| Crystal | Symmetry | System | Functional | Surface energy [J/m^2] |
|---|---|---|---|---|
| TlSe | P63/mmc | (10-10) surface, 17.9 Å film | DFT-PBE | 0.11 |